Simulation summary

| Compound | Symmetry | Case | Method | Remark | Result |
|---|---|---|---|---|---|
| In2W3O12 | Pbcn | -1.5% biaxial strain in the (001) plane | r2SCAN+D3(BJ)+SOC | - | energy relative to the unstrained cell 1.612 meV/atom; mean in-plane stress, positive in tension -0.956 GPa |
| wolframite-type InNbO₄ | - | uniaxial strain ∥ [100]: +1.6% | MACE-MPA-0 (machine-learned potential) | - | energy relative to the unstrained cell 1.365 meV/atom; uniaxial stress, positive in tension 2.195 GPa |
| NbMo₂CrN₂ | No. 99 | +1% biaxial strain parallel to (001) | DFT (PBEsol) | - | energy relative to the unstrained cell 3.336 meV/atom; mean in-plane stress, positive in tension 4.969 GPa |
| Cs₂Lu₂Bi₂S | No. 139 | +2.4% strain along the [100] axis, no transverse cell relaxation | PET-OMat-S (machine-learned potential) | - | energy relative to the unstrained cell 5.169 meV/atom; uniaxial stress, positive in tension 1.724 GPa |
| paraelectric LiTaO₃ | - | +6.75% [0001]/[1-100] shear strain | DFT (r2SCAN) | - | energy relative to the unstrained cell 18.30 meV/atom; shear stress 8.142 GPa |
| Ti₂CuAl | No. 11 | +2.4% strain along the [100] axis, no transverse cell relaxation | PET-MAD-S 1.6 (machine-learned potential) | - | energy relative to the unstrained cell 3.840 meV/atom; uniaxial stress, positive in tension 3.305 GPa |
| FeCo₃Al₂ | No. 123 | uniaxial strain ∥ [001]: -0.5% | MACE-MPA-0 (machine-learned potential) | - | energy relative to the unstrained cell 0.177 meV/atom; uniaxial stress, positive in tension -0.978 GPa |
| Mg2PN3 | Cmc21 | +2.4% biaxial strain in the (100) plane | DFT (r2SCAN) | doubtful: two programs disagree under PBEsol | energy relative to the unstrained cell 11.16 meV/atom |
| ordered CuGa₀.₅Al₀.₅O₂ | No. 164 | +0.8% biaxial strain parallel to (0001) | DFT (PBEsol) | - | energy relative to the unstrained cell 0.526 meV/atom |
| wurtzite InSb | P63mc | +2.4% uniaxial strain along [0001] | SCAN | - | energy relative to the unstrained cell 4.821 meV/atom; uniaxial stress, positive in tension 2.021 GPa |
| ordered GeSe₀.₂₅Te₀.₇₅ | No. 8 | +3.6% [010]/[001] shear strain | DFT (r2SCAN) | - | energy relative to the unstrained cell 5.004 meV/atom; shear stress 1.645 GPa |
| ordered InAs₀.₈₇₅Sb₀.₁₂₅ | No. 115 | +1.2% biaxial strain parallel to (001) | hybrid DFT (HSE06) | doubtful: the k-mesh, or the interpolation on it, may be too coarse | energy relative to the unstrained cell 2.860 meV/atom; mean in-plane stress, positive in tension 1.186 GPa |
| KLiCrO₄ | No. 82 | biaxially strained by +2% in the (001) plane, cell otherwise fixed | DFT (r2SCAN) | - | energy relative to the unstrained cell 2.068 meV/atom; mean in-plane stress, positive in tension 1.224 GPa |
| TaP | No. 109 | uniaxial strain ∥ [001]: +2% | Hartree-Fock+SOC | - | energy relative to the unstrained cell 7.640 meV/atom; uniaxial stress, positive in tension 8.320 GPa |
| CaV₂O₆ | No. 12 | +2.4% biaxial strain parallel to (001) | DFT (PBEsol) | - | energy relative to the unstrained cell 3.568 meV/atom; mean in-plane stress, positive in tension 1.856 GPa |
| ordered Sn₀.₅Ge₀.₅Se₀.₂₅Te₀.₇₅ | No. 6 | uniaxial strain ∥ [010]: -1.6% | r2SCAN+rVV10 | - | energy relative to the unstrained cell 1.065 meV/atom; uniaxial stress, positive in tension -0.711 GPa |
| SrAl2O4 | P21 | -1.5% biaxial strain in the (010) plane | PET-OMat-S (machine-learned potential) | - | energy relative to the unstrained cell 2.996 meV/atom; mean in-plane stress, positive in tension -2.279 GPa |
| ordered In₀.₂₅Ga₀.₇₅P₀.₂₅Sb₀.₇₅ | No. 38 | +1.5% biaxial strain parallel to (100) | PET-MAD-S 1.6 (machine-learned potential) | - | energy relative to the unstrained cell 4.205 meV/atom; mean in-plane stress, positive in tension 1.563 GPa |
| chalcopyrite AgGaTe₂ | - | uniaxial strain ∥ [110]: +1% | CHGNet 0.3.0 (machine-learned potential) | doubtful: it relaxed to a cell whose proportions differ from the given one's by over 8% | energy relative to the unstrained cell 0.027 meV/atom; uniaxial stress, positive in tension 0.015 GPa |
| Sc₂C | No. 164 | biaxially strained by -2.25% in the (0001) plane, cell otherwise fixed | CHGNet 0.3.0 (machine-learned potential) | - | energy relative to the unstrained cell 10.27 meV/atom; mean in-plane stress, positive in tension -4.261 GPa |
| Cu2ZnGeS2Te2 | C2 | -1.2% biaxial strain in the (001) plane | DFT (PBEsol) | - | energy relative to the unstrained cell 2.139 meV/atom; mean in-plane stress, positive in tension -1.309 GPa |
| ordered Hf₂Mo₀.₅W₀.₅Pb | No. 123 | +3% biaxial strain parallel to (100) | DFT (r2SCAN) | doubtful | energy relative to the unstrained cell 16.08 meV/atom |
| Hf₃SSe₃Te₂ | No. 8 | biaxially strained by +1.6% in the (100) plane, cell otherwise fixed | r2SCAN+D3(BJ) | - | energy relative to the unstrained cell 3.684 meV/atom; mean in-plane stress, positive in tension 1.423 GPa |
| CoNi₂InSb | No. 187 | uniaxial strain ∥ [1-100]: +0.75% | MACE-MPA-0 (machine-learned potential) | - | energy relative to the unstrained cell 0.330 meV/atom; uniaxial stress, positive in tension 0.888 GPa |